Simulation summary

compound; symmetry; functional; result
Al3Ni2Sr; P6/mmm; AM05; density of states within about 0.2 eV of the Fermi level 0.806 states/eV per atom
GaAlBaB2O7; R3; PBEsol; theoretical smallest direct gap 4.435 eV